First-principles data

rVV10 predicts that TiP2O6F2 (P-3) has a bulk modulus B_0 of 30 GPa.
GGA-PBEsol gives a neutral aluminum vacancy (V_{Al}) in Al2Sc3Zn9 (#12) (28-atom simulation cell, with respect to the elemental phases) a formation energy of 1.54 eV.
GGA-PBEsol gives In3IrLa3Sn2 (#189) a bulk modulus B_0 of 73 GPa.
r²SCAN predicts that cadmium incorporated on the aluminum sublattice (Cd_{Al}) in AlIr3V2 (#123) (1/4 substitution) (remark: doubtful) has an energy of substitution of 2.95 eV.
N12-SX gives platinum incorporated on the germanium sublattice (Pt_{Ge}) (6-fold site) in Ge3N4 (#141) (1/12 substitution) a theoretical largest gap near E_F of 3.257 eV and a theoretical ε(lowest unoccupied) − ε(highest occupied) of 3.257 eV.
r²SCAN-L gives Al2Ni2PtRu (#99) an average DOS within approximately ±0.2 eV of the Fermi level of 0.882 states/eV per atom.
GGA-PBEsol predicts that the (110) facet of AuTiZn2 (#216) (4.4 Å thick layer) has an average DOS within approximately ±0.2 eV of the Fermi level of 0.933 states/eV per atom.
GGA-PBEsol gives a neutral platinum vacancy (V_{Pt}) (site 3 of 3) in Ga3La2Pt4Si (#21) (cell size N_atoms = 30) an average DOS within approximately ±0.4 eV of the Fermi level of 0.560 states/eV per atom.
GGA-PBEsol gives the (11-20) facet of GdNaSe2 (#166) (6.2 Å thick layer) a surface energy of 0.84 J m-2.
WC predicts that Sc3SiSnZn4 (#174) has a theoretical band-gap energy of 0.00 eV.
r²SCAN predicts that Au2BiCu4Sn5 (#156) has an average DOS within approximately ±0.4 eV of the Fermi level of 0.351 states/eV per atom.
SevenNet-l3i5 (machine-learned potential) gives the (110) facet of Co3Fe3Ni2Pt2 (#99) (3.9 Å thick layer) a surface energy of 1.73 J m-2.
HISS predicts that MnPt2Zn8 (#71) (remark: not the ground state) has a net magnetization of 0.36 μB per atom.
HSE gives FeNb2S6 (#12) a largest local magnetic moment (spin contribution) of 2.603 Bohr magnetons.
HSE predicts that CrRu2Zn (P4/mmm) has a formation energy from the elements of 0.21 eV atom⁻¹.
GGA-PBEsol predicts that aluminum incorporated on the germanium sublattice (Al_{Ge}) (next to 2 Ge, 7 Si, 3 Ti and 2 Zr) in Ge3Si5Ti3Zr (#3) (1/9 substitution) has an average DOS within approximately ±0.4 eV of the Fermi level of 0.397 states/eV per atom.